DFT results

| formula | symmetry | functional | result |
|---|---|---|---|
| monoclinic CrIrSe4 | P21/c | DFT (r2SCAN) | Bader volume averaged over Cr sites 10.5 Å³; Bader volume averaged over Ir sites 17.2 Å³; Bader volume averaged over Se sites 20.7 Å³ |
| orthorhombic Li2InAlF6 | Imm2 | DFT (r2SCAN) | Bader volume averaged over Li sites 3.0 Å³; Bader volume averaged over In sites 27.6 Å³; Bader volume averaged over Al sites 3.0 Å³; Bader volume averaged over F sites 15.2 Å³ |
| monoclinic BiRuO4 | C2/c | DFT (r2SCAN) | Bader volume averaged over Bi sites 17.8 Å³; Bader volume averaged over Ru sites 9.8 Å³; Bader volume averaged over O sites 11.7 Å³ |
| trigonal TiNi3Ga2 | P-3m1 | DFT (r2SCAN) | Bader volume averaged over Ti sites 9.3 Å³; Bader volume averaged over Ni sites 13.0 Å³; Bader volume averaged over Ga sites 12.6 Å³ |